crystal  symmetry  case  functional  result
Ru  P63/mmc  adsorbed atomic Br on the (0001) surface, unreconstructed, with the A step (close-packed, with a square microfacet), on the vicinal (01-19) surface with terraces 10.5 Å wide on average, between A and B steps in turn, one Br per 8.1 Å of step, with Br in the terrace's middle, in an hcp hollow, bonded to 3 Ru of the terrace  PBEsol  z − z(unrelaxed terrace) 1.97 angstrom; shortest bromine-ruthenium distance 2.54 angstrom
copper  Fm-3m, No. 225  germanium impurity atom on the (111) facet, unreconstructed stepped (332) slab, type-B close-packed step edge with a triangular microfacet, terraces 11.7 Å across, terrace-adsorbed Ge in the fcc hollow position, 7.6 Å of step per adatom  PBEsol  z − z(unrelaxed terrace) 1.77 angstrom; shortest germanium-copper distance 2.37 angstrom